DFT results

PBEsol gives orthorhombic perovskite VScO3 (+0.5% uniaxial strain along [010]) a net moment of 0.40 μB per atom.
optB88-vdW predicts that Al2W2Ti [P4/mbm] has a volume of 15.6 Å³ per atom.
r²SCAN gives Al6Ru2W [Fmmm] a density of states within about 0.2 eV of the Fermi level of 0.685 states/eV per atom.
r²SCAN gives NiZr2SbP [P6_3/mmc] (+3.6% biaxial strain in the (0001) plane) a volume of 18.9 Å³ per atom.